Calculated properties

ZnMg10As (Amm2) by PBEsol => enthalpy of formation -0.03 eV/atom
Al4Ni3Pt (Pm) by PBEsol => average DOS within approximately ±0.2 eV of the Fermi level 0.353 states/eV per atom
V2TiAs (I4/mcm) by PBE => highest spin magnetic moment among all atomic sites 0.000 μ_B
Ru2CaSrO6 (I-42m), -3% axial strain in the [100] direction by SevenNet-l3i5 (machine-learned potential) => energy difference ΔE with respect to the unstrained lattice 4.641 meV/atom, uniaxial stress (tension positive) -4.063 GPa
InScY2N4 (R3m), (0001) plane strained biaxially by -4.5% by PET-MAD-S 1.6 (machine-learned potential) => energy difference ΔE with respect to the unstrained lattice 70.47 meV/atom, ⟨σ_∥⟩ (tension positive) -20.18 GPa
CdSc2SnO6 (P-6m2) by r2SCAN => calculated VBM–CBM gap 0.00 eV
Mn12Eu2P7 (P-6) by PBE+U => lattice constant a 9.387 Å, lattice parameter c 3.626 Å
ordered MoS0.5Se1.5 (P3m1), (0001) plane strained biaxially by +1.5% by PBE+D3(BJ) => volume per atom 19.6 Å^3/atom
FeSi (Fm-3m) by r2SCAN (remark: not the ground state; doubtful) => enthalpy of formation 0.45 eV/atom [experimental value: FeSi (P213): formation enthalpy = -78 kJ/mol]
GeHfO4 (P312) by MACE-MPA-0+D3(BJ) (machine-learned potential) (remark: doubtful: it relaxed to a cell whose proportions differ from the given one's by over 8%) => enthalpy of formation -2.57 eV/atom
PbSn (I-4m2) by PBE => volume per atom 30.9 Å^3/atom
Mo2W5 (Fmmm) by revPBE => average DOS within approximately ±0.2 eV of the Fermi level 0.491 states/eV per atom